DFT results

SrYAu2Zn2 in C2/m by PBEsol -> density of states N(E) averaged over approximately EF ± 0.4 eV 0.646 states/eV per atom
HfNbTa2Ge2 in Cmcm, at 2.5 gigapascals by r²SCAN -> minimum optical phonon frequency ω_min at the Γ point (imaginary modes negative) -43.73 cm^-1
MgCN2 in P63/mmc by PBEsol -> static εr 8
IrRhP2S2 in P21 by LDA -> theoretical bandgap 1.6 eV
Cd2Pb2SeS3 in C2, with the lattice vectors of Cd2Hg2SeS3 by HSE06 -> average nearest-neighbor distance ⟨dNN⟩ 2.534 Å, average Pb-site bond length (4 nearest neighbors) 2.803 Å
CaPdAu in Imma by PBEsol -> ΔHf -0.7 eV per atom
NaInO2 in R3m by r²SCAN -> theoretical bandgap 2.5 eV [experiment: NaInO2 (R-3m): band gap 3.9 eV (powder)]
Cu2SiO4 in I-42d, -0.8% biaxial strain in the (001) plane by LDA+U -> magnetic moment per atom 0.3 μB per atom